Q: What does r²SCAN give for interstitial H in amorphous In-Zn-O with an In/Zn atomic ratio of 1/2 (156-atom cell, configuration 5) (remark: a learned potential made the glass; not checked against measurements)?
A: The all-O-site mean energy relative to the global minimum found, q = +1 is 0.78 eV and the standard deviation of the energy over all O sites, charge +1 is 0.34 eV.

Q: What does r²SCAN give for H_i in a-In-Ga-Zn-O (In:Ga:Zn = 2:1:3) (162-atom cell, configuration 2) (remark: a learned potential made the glass; not checked against measurements)?
A: The all-O-site mean energy relative to the global minimum found, q = +1 is 0.94 eV and the standard deviation of the energy over all O sites, charge +1 is 0.41 eV.

Task: estimate the r²SCAN result for interstitial H in amorphous In-Zn oxide (In:Zn = 1:1) (162-atom sample no. 6) (remark: a learned potential made the glass; not checked against measurements).
Answer: all-O-site mean energy relative to the global minimum found, q = +1 0.75 eV and standard deviation of the energy over all O sites, charge +1 0.35 eV

Q: What does r²SCAN give for H_i in a-In-Ga-Zn-O (In:Ga:Zn = 3:1:2) (168-atom cell, configuration 2) (remark: a learned potential made the glass; not checked against measurements)?
A: The all-O-site mean energy relative to the global minimum found, q = +1 is 1.05 eV and the standard deviation of the energy over all O sites, charge +1 is 0.41 eV.